DFT results

With DFT-HSE06, we obtain for HfSnGe2O8 (Cmmm) a calculated widest gap near the Fermi level of 3.737 eV and a calculated gap between filled and empty levels of 3.737 eV. Calculations on indium replacing germanium (In_Ge) in Fe5Ge3 (P6_3/mcm) (sublattice concentration 1/12) with DFT-HSE06 (remark: doubtful: the cells may be in different spin or electronic states, so their differences needn't come from the stated change) yield a substitution energy of -2.17 eV.